Compound & Functional & Remark & G_ads (harmonic), 10 Pa, 200 °C [eV] & G_ads (harmonic), 10 Pa, 300 °C [eV] & G_ads (harmonic), 10 Pa, 400 °C [eV] \\
\hline
ZrCp2Cl2 adsorbed on Al-terminated D023-ZrAl3(110) & r2SCAN+rVV10//rev-vdW-DF2 & the same calculation in rev-vdW-DF2 missed its lab check on binding energies & 0.31 & 0.57 & 0.84 \\